Calculated properties

compound  space group  case  method  remark  result
luzonite-type Ga$_{0.75}$Al$_{0.25}$As  -  phosphorus in an interstitial position ($\mathrm{P_{i}}$), alloy with ordered site occupancies, growth conditions best suited to forming the defect, μ_P − μ_P(elemental) = -0.24 eV  r²SCAN with HSE06 band edges + a polaron self-interaction correction  a lower state may be missing; not checked against measurements  formation energy (charge 0, Fermi level at VBM) 3.54 eV; E$_{form}$ (E$_F$ at midgap) 3.54 eV
monoclinic gallium(III) oxide  -  hafnium-vacancy pair ($\mathrm{Hf_{Ga}}$–$\mathrm{V_{Ga}}$), on Ga bonded to 4 O at 1.84 Å on average and Ga bonded to 4 O at 1.84 Å on average, magnetization 2 μB per cell at charge 0 and 1 μB per cell at charge -1  DD-r²SCAN  it has rearranged away from the named sites; one charge is never the lowest (negative U); such values missed their lab check  vertical emission energy for radiative electron capture at charge state 0 1.40 eV; vertical photoionization energy for electron emission from charge state -1 4.17 eV
Ge-Ge + F complex at a regular bond near the GeO$_2$/Ge(001) interface  -  d$_{int}$ = 1.1 Å (in Ge, from interface #1)  HISS  one site in one model; shallow levels aren't counted  equilibrium charge state at E$_F$ = E$_{VBM}$ of Ge 1 e; stable charge q with the Fermi energy at the bottom of the Ge conduction band -1 e
(2×1) Si(100) with one chlorine atom chemisorbed on each atom of the surface dimers  -  etch step (*Si)2(*SiCl)SiCl + Cl2(g) → (*Si)2SiCl2 + *SiCl2 (Cl2 breaking the Si-Si dimer bond; biaxially strained by +2%), periodic slab with a lateral area of 1.23 nm²  r²SCAN+rVV10  -  outward supercell dipole with surface-bound products minus that of the starting surface 0.03 e Å
monoclinic hafnia  -  sulfur-tantalum pair ($\mathrm{S_{O}}$–$\mathrm{Ta_{Hf}}$), charge 0, spin 1/2, on the O site with 3 Hf at a mean 2.08 Å, about C1 symmetry, nucleus: O with 1 Ta at 2.11 Å and 3 Hf at 2.14 to 2.25 Å, 2.11 Å from the atom with the most spin  HSE06  -  oxygen-17 hyperfine interaction tensor eigenvalue closest to zero 4.91 MHz; principal component of A(¹⁷O) with the second-largest magnitude 6.40 MHz; principal component of A(¹⁷O) with the largest absolute value -14.3 MHz; core-polarisation term of the isotropic ¹⁷O HFCC 3.75 MHz
formation of Ir(CH$_2$CHCH$_2$)(CO)$_2$* and CO* from Ir(CH$_2$CHCH$_2$)(CO)$_3$* on iridium (111) precovered with NH at an areal density of 5.6 × 10¹⁴ cm⁻²  -  simulation cell of 1.61 nm² in the surface plane  harmonic transition-state theory on RPBE//rev-vdW-DF2  a bond is so stretched that an adsorbate may be little more than its pieces; a ligand is bound by another atom than usual; the layer rearranges into a higher form than its reference, and a lower one may exist; an adsorbed state may be short-lived; the layer has a lower arrangement that the search missed; the search may have missed a lower arrangement of the layer; may be too fast, as any rise to the separated fragments isn't counted  log10 k$_{fwd}$ (s⁻¹) at 200 °C 12.3; log10 k$_{fwd}$ (s⁻¹) at 300 °C 12.3; log10 k$_{fwd}$ (s⁻¹) at 400 °C 12.4
reaction Si2H6* → 2 SiH3* on Si-terminated MnP-type RhSi(011) (axes b < a < c) precovered with 8.8 Cl per nm²  -  simulation cell of 1.58 nm² in the surface plane  RPBE//rev-vdW-DF2  not checked against measurements; an adsorbed state may be short-lived  reaction energy relative to isolated adsorbed species, without coadsorbate interactions -0.18 eV
amorphous In-Ga-Zn-O (In:Ga:Zn = 1:3:6)  -  Ga atom (neighbours O at 1.80, 1.80 and 1.80 Å; H at 1.68 Å; nearest metal Ga at 3.03 Å; 1.68 Å from the defect) at an O vacancy holding one H (charge +1; as H on metal; the missing O was bonded to 2 Ga and 1 Zn; nearest metals Ga at 1.8 Å, Ga at 1.8 Å, Zn at 2.6 Å, Zn at 3.2 Å and Ga at 3.4 Å)  LAK on r²SCAN geometries  such values missed their lab check; a learned potential made the glass  nuclear quadrupole coupling constant C_Q of ⁷¹Ga 18.3 MHz; EFG asymmetry parameter η 0.24
BN (boron nitride)  F-43m  magnesium-on-boron substitution ($\mathrm{Mg_{B}}$), charge +1, spin 1, about C3v symmetry, nucleus: B with 4 N at 1.53 to 1.57 Å, 1.53 Å from the atom with the most spin, mean of 6 alike  HSE06  probably depends on the cell's size  e²qQ/h for ¹¹B -0.30 MHz; EFG asymmetry parameter η 0.74; N↑ − N↓ in the atom's Voronoi cell -0.002 electrons; net s-electron spin within the atom's projector augmented-wave sphere -0.003 electrons; p contribution to the site's PAW-sphere spin magnetisation -0.003 electrons
4-atom Mn nanocluster on adsorbate-free beta-Si$_3$N$_4$(0001)  -  unreacted with the surface  r²SCAN+rVV10  this method missed its lab check; an atom lies within the surface; its magnetic state differs between methods; the surface is metastable, as it has a lower form; the flat form isn't level  energy of the non-flat (heaped or upright) geometry referenced to the flat-lying geometry 0.64 eV
amorphous La2Si2O7  -  one Ne atom  PBE0-D3(BJ) on r²SCAN+rVV10 geometries  not checked against measurements; a learned potential made the glass; in some cells counted from a lower form of the glass, or a structure isn't fully relaxed  median over 5 cells of the minimum solution energy (relative to the free gas, negative if bound) 0.16 eV
1L SnGeSSe (SnS-type, top Ge/Se, bottom Sn/S)  -  undistorted form, cell fixed to the polar phase  r2SCAN  not checked against measurements  energy relative to the polar phase 465.92 meV per 4-atom cell
amorphous In-Ga-Zn-O (In:Ga:Zn = 2:1:1)  -  O atom (bonded to 2 In, 1 Ga and 1 Zn; 2.79 Å from the defect) at interstitial H (charge -1; as H on metal; nearest metals Ga at 1.6 Å, In at 2.6 Å, Ga at 2.7 Å, Zn at 2.7 Å and Ga at 2.8 Å)  r2SCAN  not checked against measurements; a learned potential made the glass; usually not the lowest form at this charge; without the cell's charged background, about 0.2 eV higher per unit of positive charge; with the core hole its sign may differ  initial-state ΔBE(O 1s) vs. the O mean in the defect-free film 0.48 eV; initial-state O 1s core-level binding energy shift relative to the same atom in the defect-free structure -0.02 eV
zinc-blende aluminium phosphide  F-43m  fluorine in an interstitial position ($\mathrm{F_{i}}$), charge state -1, free-carrier scattering neglected  r²SCAN + T-matrix and Boltzmann transport  this method missed its lab check on dopants that give free carriers; the defect's scattering is probably a little low; rough, as an atom is too loosely held to be harmonic  lattice heat conductivity for 1 × 10¹⁷ defects per cubic centimetre at 300 K 105 W/(m K); lattice thermal conductivity κ$_L$ (300 K, 1e18 defects/cm³) 103 W/(m K); κ$_L$ at 300 K with 1 × 10¹⁹ defects/cm³ 88.1 W/(m K); lattice thermal conductivity at 300 K for a defect concentration of 1 × 10²⁰ cm⁻³ 45.9 W/(m K); κ$_L$ at 300 K with 1 × 10²¹ defects/cm³ 16.2 W/(m K)
clean (110) surface of tungsten  -  O atom (in C5H7O2; bonded to C, and to 3 W of the surface) of the adsorbed product of the step Cu(acac)2 → Cu(acac)* + acac*, areal coverage of 0.88 per square nanometer  r²SCAN ΔSCF on r²SCAN+rVV10 geometries  not checked against measurements; the product may have lower forms  work-function-corrected O 1s binding energy shift vs. O with 2 bonded H neighbours in H$_2$O vapour (Φ of the adsorbate-free surface added) -2.86 eV; O 1s binding-energy shift excluding final-state relaxation, with the pre-adsorption surface work function added (reference: O bonded to 2 H in gas-phase H$_2$O) 2.78 eV; final-state (FS) term of the O 1s CLS (ref. O bound to 2 H in H$_2$O gas, adsorbate-free surface WF added) -5.64 eV
ordered In$_{0.75}$Al$_{0.25}$As  P-43m  bismuth-on-arsenic substitution ($\mathrm{Bi_{As}}$), ordered compound, μ$_i$ set to the pure elements  HSE06  not checked against measurements  E$_{form}$ (E$_F$ at midgap) 1.14 eV; energetically most favorable charge state, Fermi level halfway between VBM and CBM 0.00 e; formation energy (charge 0, Fermi level at VBM) 1.14 eV
GaAs (gallium(III) arsenide)  -  boron-tin pair ($\mathrm{B_{Ga}}$–$\mathrm{Sn_{Ga}}$), charge +1, Cs symmetry, atom: the defect's B, with 4 As as neighbours  r2SCAN  -  on-site force constant along the stiffest axis (all other atoms fixed) 9.56 eV/Å²; middle eigenvalue of the on-site force-constant matrix with all other atoms held fixed 9.46 eV/Å²; lowest eigenvalue of the single-atom Hessian (all other atoms frozen) 8.99 eV/Å²
indium zinc oxide (amorphous, 1 In per 3 Zn)  -  O atom (bonded to 1 In and 3 Zn at 1.97 to 2.22 Å), sample 6, generated by quenching, no defect introduced  HSE06 on r²SCAN geometries  such values missed their lab check; a learned potential made the glass  ¹⁷O quadrupolar coupling constant C_Q -2.97 MHz
the aqueous oxidation of the Si-H bond of Si(OSiH3)(SiH3)2-H (a cluster model of silicon's native oxide) by H2O2 with F⁻  -  3 further explicit waters, etchant at 1 mol/L, its parts already together, multistep oxidation  ωB97M-V/C-PCM//B3LYP-D4  this method missed its lab check  G$_{rel}$ of the reactant complex (RC) at 25 °C, with the infinitely separated reactants set to zero 32.4 kJ/mol; Gibbs free energy of the first transition state (Si-O bond formation and 2 H transfers) relative to the separated reactants at 25 °C 53.4 kJ/mol; free energy of the adduct intermediate relative to the isolated reactants at 25 °C 39.0 kJ/mol; second transition-state free energy at 25 °C for oxygen–hydrogen bond formation with hydrogen transfer and cleavage of the Si–H and O–O bonds, referenced to infinitely separated reactants 92.7 kJ/mol; Gibbs free energy of the product complex relative to the separated reactants at 25 °C -415.4 kJ/mol
Ru(Me-amd)2(CO)2 adsorbed on Ru(0001) precovered with 23.9 B per nm²  -  1.59 nm² cell, Me-amd: N,N'-dimethylacetamidinate  r²SCAN+rVV10//rev-vdW-DF2  the same calculation in rev-vdW-DF2 missed its lab check on clean surfaces; the surface itself rearranges; the search may have missed a lower arrangement of the layer; the clean surface was searched harder than the layer; it binds differently on the clean surface  change in adsorbate binding energy from the clean surface (positive = weakened, negative = strengthened) 2.40 eV
perovskite SrZrO$_3$ with 2 Er substituting for Zr and 1 O vacancy per 8 formula units  -  unstressed, most stable arrangement identified, Pm space group, pseudo-cubic notation with a ≤ b ≤ c  PBEsol on r²SCAN+rVV10 geometries  not checked against measurements  site-averaged aa component of the Sr Born effective charge tensor 2.50 e; mean Born charge of strontium in the b direction 2.44 e; mean Z*$_{cc}$(Sr) 2.47 e; site-averaged aa component of the Zr Born effective charge tensor 5.90 e; mean Born charge of zirconium in the b direction 5.69 e; mean Z*$_{cc}$(Zr) 5.62 e
theta-aluminum oxide  -  nitrogen-vacancy pair ($\mathrm{N_{O}}$–$\mathrm{V_{Al}}$), charge +1, spin 1/2, on the Al site with 4 O at a mean 1.77 Å and the O site with 3 Al at a mean 1.83 Å, about C1 symmetry, nucleus: Al with 6 O at 1.85 to 2.00 Å, part of the defect, 2.73 Å from the atom with the most spin  PBEsol on HSE06 geometries  -  ²⁷Al C$_Q$ 6.23 MHz; N↑ − N↓ in the atom's Voronoi cell 0.000 electrons
gaseous MgCp(SiMe3)⁻  -  doublet, anion of: (cyclopentadienyl)(trimethylsilyl)magnesium  ωB97X-D3(BJ)  the ion is at best metastable  ZPVE 5.278 eV
Ru substituting for Ni at the Σ7 (321)[-111] symmetric tilt grain boundary in CsCl-type NiAl  -  1.09 solute atoms per nm²  PBEsol + Landauer transport  the same calculation in r2SCAN missed its lab check on pure metals' clean boundaries; may not be converged  additional specific resistance due to the solute 0.097 fΩ m²; resistance–area product (RA) 0.806 fΩ m²; R̄ 45.8 %; area-normalised Landauer conductance, G/A 0.5683 ×10¹⁵ S/m²
H-terminated Ge(111) (one H per surface Ge atom)  -  etch step (*Ge)GeF3 + HF(g) + HF(g) → *GeH + GeF4(g) + HF(g) (HF breaking the last Ge-Ge back bond, with a second HF as the proton's relay; once the site has reacted with 2 HF), periodic slab with a lateral area of 1.25 nm²  r²SCAN+rVV10  its k-points omit Γ, so the gap may be too wide; may include the relief of strain in an etched pit; other bonds change too; the product probably lies well above its usual form  highest occupied energy level of the slab relative to vacuum after the reaction step and removal of any gaseous product -4.65 eV; lowest unoccupied eigenvalue of the reacted slab, referenced to the vacuum level, with no gas-phase products present -3.21 eV
molybdenite (molybdenum disulphide)  P6$_3$/mmc  chlorine-oxygen pair ($\mathrm{Cl_{S}}$–$\mathrm{O_{S}}$), 2H polytype, at the measured lattice, charge 0, Cs symmetry, local vibrational mode: the 3rd highest of 3  PBEsol  may lie within the host's longitudinal optical band  harmonic vibrational wavenumber 495 cm-1
grain boundary diffusion of Ca along the Σ5 (210)[001] symmetric tilt grain boundary in fcc Rh  -  -  PBEsol  the same calculation in r2SCAN missed its lab check; may depend on the cell's width  activation energy difference relative to bulk diffusion, along the easiest direction -0.49 eV; E$_a$,gb(min) − E$_a$,bulk + ΔE$_{seg}$ -2.42 eV
the gas-phase dissociation Cu(nacnac)(OH2)⁻ (in loosely held pieces) → Cu(OH2) + nacnac⁻  -  nacnac: N,N'-dimethyl-2,4-pentanediiminato  ωB97M-V//ωB97X-D3(BJ)  not checked against measurements; the ion is at best metastable; a dipole-bound anion wouldn't show in this basis  energy of dissociation at 0 K 1.83 eV
gas-phase ligand exchange Mo((CH3)3CN)2(N(CH3)2)2 + AlH(CH3)2 → MoH((CH3)3CN)2(N(CH3)2) + Al(N(CH3)2)(CH3)2  -  -  PBE0-D3(BJ)//ωB97X-D3(BJ)  not checked against measurements  ΔH of reaction at 298 K -36.2 kJ/mol
GaN (gallium(III) nitride)  -  calcium-vacancy pair ($\mathrm{Ca_{Ga}}$–$\mathrm{V_{Ga}}$), M$_{tot}$ = 2 μ_B at q = +2, M$_{tot}$ = 1 μ_B at q = +1  r2SCAN  the same atoms are lower as another defect; one charge would lose its carrier to a band; from an extrapolated curve; such barriers missed their lab check, and real ones can be far lower  hole capture barrier from Marcus theory (initial charge state +1) 0.18 eV
GaP (gallium(III) phosphide)  -  phosphorus self-interstitial ($\mathrm{P_{i}}$), net magnetization 0 μB (q = +1), 1 μB (q = 0), metastable geometry for q = +1  r2SCAN  other motions may carry the capture; such barriers missed their lab check, and real ones can be far lower  Marcus barrier for conduction-band electron capture by the +1 charge state 2.38 eV
splitting of SiH$_3$CH$_3$* into CH$_3$* and SiH$_3$* on the silicon-terminated (10-12) face of NbSi$_2$ already carrying 16.3 adsorbed fluorine atoms per square nanometer  -  simulation cell of 1.53 nm² in the surface plane  harmonic transition-state theory on r²SCAN+rVV10//rev-vdW-DF2  the same calculation in rev-vdW-DF2 missed its lab check on clean surfaces' barriers; the surface itself rearranges; the layer rearranges into a higher form than its reference, and a lower one may exist; the layer has a lower arrangement that the search missed; may include a further rebuilding of the surface; a lower path, on which other bonds change too, may exist  log10 of the backward rate constant in site⁻¹ s⁻¹ at 300 °C and unit coverages -25.7